At the r²SCAN+rVV10 level, C28H22N2Nd2O18 (space group P-1, triclinic) shows an electron density of states mass of 9.9 m_e, an effective density of conduction states at 300 K of 7.8e+20 per cm³, a distance to the next conduction band of 0.00 eV, a hole mass of 6.8 m_e, a hole density of states mass of 6.7 m_e and an effective density of valence states at 300 K of 4.4e+20 per cm³.
At the r²SCAN level, Cs2ZrO3 (space group Cmcm) shows an elastic constant (C44) of 28.3 GPa, an elastic constant (C55) of 9.0 GPa and an elastic constant (C66) of 14.6 GPa.